First-principles data

Formula & Space group & Case & Theory & Remark & Result \\
\hline
NiAlS2 (1 1 0) surface & I-42d, no. 122 & 5.5 Å thick & r2SCAN meta-GGA & doubtful: it includes the strain energy of another functional's geometry & specific surface energy 0.5 J/m² \\
Pt3Sn2 & Cmcm & - & DFT (PBEsol) & - & density of states within about 0.4 eV of the Fermi energy 0.387 states/eV per atom \\
TaWO4 & Pmn21 & (100) surface, 6.9 Å film & DFT-LDA & - & WF 3.8 eV \\
V3Ir & Fm-3m & (110) surface, 6.3 Å film & r²SCAN+rVV10 & - & WF 4.8 eV \\
Sc3RhNi2Sn3 & P-62m & - & BEEF-vdW & - & density of states within about 0.2 eV of the Fermi energy 0.427 states/eV per atom \\
CuCr2O4 & Fd-3m & neutral Cu vacancy, 28-atom cell & r2SCAN meta-GGA & - & average outward relaxation of the first-neighbor shell around the defect 0.081 angstrom; max. displacement of host atoms 0.082 angstrom \\
SrGa2B2O7 & Cmcm, no. 63 & neutral missing gallium atom (V_Ga), 48 atoms/cell & r2SCAN meta-GGA & - & M_tot per cell 3 μB; largest atomic spin magnetic moment 0.728 μB \\
Y2O2BrI & P4mm & sheet, 1 layer & MS0 & - & theoretical Eg (direct) 4.601 eV \\
Ca3AsClBr2 & P4/mmm & Sb substituting for As, 1 in 4 & r2SCAN meta-GGA & - & lattice parameter along the a axis 5.876 angstrom; c-axis length 5.983 angstrom; average bond length at the dopant site (6 nearest neighbors) 3.041 angstrom; relative change in mean atomic volume 2.412 % \\
Sr5Si4 & - & film, in (010) orientation,, ~7 Å thick & r2SCAN meta-GGA & - & WF 3.2 eV \\
Ta2CrPd9 & P4/mmm, no. 123 & neutral missing palladium atom (V_Pd) (site 1 of 4), 24 atoms/cell & r2SCAN meta-GGA & - & density of states within about 0.4 eV of the Fermi energy 0.448 states/eV per atom; spin polarization around the Fermi energy 42.83 %; M_tot per cell 8.804 μB; largest atomic spin magnetic moment 3.936 μB \\
CaInVF6 & P312, no. 149 & - & HSE06 hybrid DFT & doubtful & theoretical largest energy gap near the Fermi level 3.207 eV \\